{"compound": "Rb2VF4", "space_group": "I4/mmm, No. 139", "method": "EV93", "me* [m_e]": 0.55}
{"compound": "Cd3IrAu2", "space_group": "P4/mmm, No. 123", "method": "DFT (r2SCAN)", "remark": "without LO-TO splitting", "highest optical phonon frequency at Γ [1/cm]": 169}
{"compound": "MgS2", "space_group": "Pa-3, No. 205", "system": "(001)-plane biaxial strain: -2%", "method": "DFT (PBEsol)", "remark": "without LO-TO splitting", "highest optical phonon frequency at Γ [1/cm]": 497}
{"compound": "stannite Ag2CoSnS4", "system": "(100)-plane biaxial strain: +0.8%", "method": "vdW-DF", "max. atomic spin moment ms [μ_B]": 2.256}
{"compound": "Fe2SnSi3", "space_group": "I4mm", "method": "DFT (r2SCAN)", "crystal density [g/cm3]": 6.093, "average distance from each atom to its closest neighbor [angstrom]": 2.389, "lattice parameter along the a axis [angstrom]": 4.014, "c lattice constant [angstrom]": 10.64, "average distance d_avg from Si to the 5 nearest atoms [angstrom]": 2.425, "average distance d_avg from Sn to the 5 nearest atoms [angstrom]": 2.587}
{"compound": "In4AlPSb4", "space_group": "I-4m2", "method": "DFT (PBEsol)", "Voigt–Reuss–Hill shear modulus [GPa]": 23.49, "aggregate Young's modulus Y (VRH) [GPa]": 60.67, "single-crystal elastic constant C11 [GPa]": 84.83, "single-crystal elastic constant C12 [GPa]": 23.29, "single-crystal elastic constant C13 [GPa]": 37.64, "single-crystal elastic constant C33 [GPa]": 68.84}
{"compound": "MgHg2ZnS4", "space_group": "I-42m, No. 121", "method": "PBEsol0+SOC", "remark": "without LO-TO splitting", "highest optical phonon frequency at Γ [1/cm]": 343}
{"compound": "NaCaAt3", "space_group": "P63/mmc, No. 194", "method": "DFT (PBEsol)", "remark": "without LO-TO splitting", "highest optical phonon frequency at Γ [1/cm]": 232}
{"compound": "ZrAuIn2", "space_group": "P4/mmm", "method": "TM", "atomic volume [Å^3/atom]": 20.1}
{"compound": "TiAuAl2", "space_group": "P4/mmm, No. 123", "method": "MACE-MPA-0 (machine-learned potential)", "formation enthalpy [eV atom⁻¹]": -0.51}
{"compound": "RbKNa2S2", "space_group": "P4mm, No. 99", "method": "DFT (r2SCAN)", "crystal density [g/cm3]": 2.418, "average distance from each atom to its closest neighbor [angstrom]": 2.959, "average distance d_avg from K to the 9 nearest atoms [angstrom]": 3.455, "average distance d_avg from Rb to the 9 nearest atoms [angstrom]": 3.457}
{"compound": "CaCdZn2S4", "space_group": "Amm2", "system": "-0.75% uniaxial strain along [100]", "method": "DFT (PBEsol)", "atomic volume [Å^3/atom]": 22.9}
{"compound": "Hf3C", "space_group": "Immm, No. 71", "method": "DFT (PBEsol)", "remark": "without LO-TO splitting", "highest optical phonon frequency at Γ [1/cm]": 606}
{"compound": "Y2ScRh3Ni3In3", "space_group": "Imm2", "method": "hybrid DFT (HSE06)", "atomic volume [Å^3/atom]": 17.0}
{"compound": "TiHfZr2", "space_group": "P4/mmm", "method": "PBEsol+DMFT", "theoretical E_gap [eV]": 0.00}
{"compound": "BaRuCoAs2", "space_group": "I-4m2, No. 119", "method": "DFT (r2SCAN)", "D(E) averaged from about 0.2 eV below to about 0.2 eV above EF [states/eV per atom]": 0.425, "Drude plasma energy ħω_p averaged over directions [eV]": 3.188, "ab-plane unscreened plasma frequency [eV]": 3.567, "Drude ħω_p (c-axis component) [eV]": 2.244, "orientationally averaged ρλ figure of merit [10⁻¹⁶ Ω m²]": 21.66, "in-plane ρλ product [10⁻¹⁶ Ω m²]": 17.49}
{"compound": "ScGaAl2N4", "space_group": "P4mm, No. 99", "method": "DFT (PBEsol)", "formation enthalpy [eV atom⁻¹]": -1.19}
{"compound": "chalcopyrite MgGeP2", "system": "uniaxially strained by +2.4% along [001], zero transverse strain", "method": "r²SCAN+D3(BJ)", "remark": "without LO-TO splitting", "highest optical phonon frequency at Γ [1/cm]": 386}
{"compound": "Ta3NbGa2B2", "space_group": "Cm", "method": "DFT (r2SCAN)", "D(E) averaged from about 0.4 eV below to about 0.4 eV above EF [states/eV per atom]": 0.313, "maximum phonon frequency at Γ (simulation cell) [1/cm]": 724.9, "ΔE_mix vs. R3m Ta2GaB and R3m Nb2GaB [meV/atom]": 1.968}
{"compound": "Mn2P", "space_group": "P4/nmm, No. 129", "method": "DFT (r2SCAN)", "remark": "not the ground state; doubtful", "single-crystal elastic constant C44 [GPa]": 70.01, "Poisson's ratio (Hill)": 0.294}
{"compound": "Ca2IrB", "space_group": "R3m, No. 160", "method": "HISS+SOC", "theoretical E_gap [eV]": 0.00}
{"compound": "Mg2CdZn3Te6", "space_group": "P3m1", "method": "DFT (PBEsol)", "formation enthalpy [eV atom⁻¹]": -0.37}
{"compound": "YTlSe2", "space_group": "R-3m, No. 166", "method": "SOGGA", "theoretical E_gap [eV]": 0.83}
{"compound": "Mg4ZnSe5", "space_group": "R3m", "system": "+1.5% uniaxial strain along [1-100]", "method": "DFT (r2SCAN)", "atomic volume [Å^3/atom]": 25.7}
{"compound": "Cs2RbRhF6", "space_group": "R-3", "method": "vdW-DF", "atomic volume [Å^3/atom]": 20.8}
{"compound": "NbB3", "space_group": "R-3m", "method": "RPA@r²SCAN", "formation enthalpy [eV atom⁻¹]": -0.39}
{"compound": "Li4NCl", "space_group": "R-3m, No. 166", "method": "DFT (PBEsol)", "atomic volume [Å^3/atom]": 12.3}
{"compound": "Tl3NbO4", "space_group": "Imm2, No. 44", "system": "at 2 GPa", "method": "DFT (r2SCAN)", "static relative permittivity": 16.2}
{"compound": "Rh3Sn", "space_group": "Pm-3m, No. 221", "method": "DFT (PBEsol)", "electrical resistivity at 300 K [μΩ cm]": 23.8}
{"compound": "Po3Se2S4", "space_group": "P1, No. 1", "method": "optB86b-vdW", "remark": "doubtful: it includes the strain energy of another functional's geometry", "formation enthalpy [eV atom⁻¹]": -0.08}
{"compound": "CaCuZn2", "space_group": "R3m", "method": "hybrid DFT (HSE06)", "formation enthalpy [eV atom⁻¹]": -0.19}
{"compound": "InGa7As8", "space_group": "R3m, No. 160", "method": "DFT (PBEsol)", "remark": "without LO-TO splitting", "highest optical phonon frequency at Γ [1/cm]": 274}